DFT results

Q: What does CCSD(T)//ωB97X-D3(BJ) give for the process PH(SiH3)(g) + e⁻ → P(SiH3)(g) + H⁺(g) + 2e⁻ (remark: not checked against measurements)?
A: The E_th (thermochemical, 0 K) is 16.82 eV.

Task: estimate the PBE0-D3(BJ)//ωB97X-D3(BJ) result for the gas-phase dissociative electron attachment e⁻ + MgMe(OH) → MgMe⁻ + OH (remark: not checked against measurements).
Answer: E_th (thermochemical, 0 K) 3.67 eV

Q: What does ωB97M-V//ωB97X-D3(BJ) give for the gas-phase dissociative electron attachment e⁻ + GeMe(vinyl) → Ge(vinyl)⁻ + CH3 (remark: not checked against measurements)?
A: The E_th (thermochemical, 0 K) is 1.80 eV.

Q: What does r²SCAN-D4//ωB97X-D3(BJ) give for electron-attachment-induced CO loss from gas-phase Cu(CO)3 giving Cu(CO)2⁻ (remark: not checked against measurements)?
A: The E_th (thermochemical, 0 K) is 0.06 eV.

Task: estimate the ωB97M-V//ωB97X-D3(BJ) result for the gas-phase dissociative ionization e⁻ + N(OH) → N⁺ + OH + 2 e⁻ (remark: not checked against measurements).
Answer: E_th (thermochemical, 0 K) 17.67 eV

Task: estimate the B2GP-PLYP-D3(BJ)//ωB97X-D3(BJ) result for the gas-phase dissociative electron attachment e⁻ + HfCp2H → HfCp2 + H⁻ (remark: not checked against measurements; a ground state's spin is unsure).
Answer: E_th (thermochemical, 0 K) 2.82 eV

Q: What does B2GP-PLYP-D3(BJ)//ωB97X-D3(BJ) give for the gas-phase dissociative ionization e⁻ + InMe2(PH3) → InMe(PH3) + CH3⁺ + 2 e⁻ (remark: not checked against measurements)?
A: The E_th (thermochemical, 0 K) is 10.85 eV.

Task: estimate the r²SCAN-D4//ωB97X-D3(BJ) result for the gas-phase dissociative ionization e⁻ + GaCl(OH2) → GaCl⁺ + H2O + 2 e⁻ (remark: not checked against measurements).
Answer: E_th (thermochemical, 0 K) 10.15 eV